DFT results

VW4N5 in #187 (-2.25% biaxial strain in the (0001) plane) was studied in PET-OMAD-S (machine-learned potential), where its mean atomic volume equals 10 Å^3/atom.
Within PET-OMat-S (machine-learned potential), IrCo4Al7 in #47 (+1% biaxial strain in the (001) plane, other dimensions held) is found to have an energy difference ΔE with respect to the unstrained lattice of 3.411 meV atom⁻¹ and an average in-plane normal stress (+ tensile, − compressive) of 3.583 GPa.
Within PBE, CdHgSe2 in #156 (+1.2% uniaxial strain along [1-100]) is found to have a unit-cell parameter a of 4.446 Å, a c of 7.184 Å, a density of 6.417 g/cm^3, a mean distance to the closest neighbouring atom of 2.700 Å, a minimum first-shell coordination distance d_min of Hg of 2.710 Å and a first-shell Hg bond distance (max.) of 2.719 Å.
Within PBEsol, anatase IrO2 in #141 is found to have an E_form of -0.6 eV atom⁻¹. In experiments on IrO2 (P42/mnm), the formation enthalpy is -241.5 kJ/mol (298 K).
HfO2 in P42/nmc (-1.5% uniaxial strain along [100]) was studied in PBE, where its minimum optical phonon frequency ω_min at the Γ point (imaginary modes negative) equals -68.87 1/cm.
Pb4Sn3Te7 in #12 (+2% uniaxial strain along [100]) was studied in HSE06@PBE, where its calculated minimum direct energy gap equals 0.639 eV.
Within PBEsol, TaVO5 in #107 (remark: without LO-TO splitting) is found to have a highest optical phonon frequency at Γ of 1012 1/cm.
black As (at 0.5 GPa) was studied in r²SCAN+rVV10 (remark: doubtful: it relaxed to a cell whose proportions differ from the given one's by over 8%), where its average DOS within approximately ±0.2 eV of the Fermi level equals 0.016 states/eV per atom.
HfTi3O8 in #12 (+1% biaxial strain in the (100) plane) was studied in GFN1-xTB (tight binding), where its mean atomic volume equals 10 Å^3/atom.
Within PBEsol, Fe3Co2Ni in Cmmm (remark: doubtful: it includes the strain energy of another functional's geometry) is found to have an E_form of 0.0 eV atom⁻¹.
Within PBE, Ti3LaB in #221 (on the lattice of Sc3LaB) is found to have an average DOS within approximately ±0.2 eV of the Fermi level of 2.035 states/eV per atom.
Within PBE+D3(BJ), WMoS4 in #187 (-1.5% biaxial strain in the (0001) plane) is found to have an energy difference ΔE with respect to the unstrained lattice of 7.721 meV atom⁻¹ and an average in-plane normal stress (+ tensile, − compressive) of -4.646 GPa.